NdAlGe2 (P-3m1) | HSE12 (remark: doubtful: it relaxed to a cell whose proportions differ from the given one's by over 8%) | magnetic moment per atom: 0.99 Bohr magnetons per atom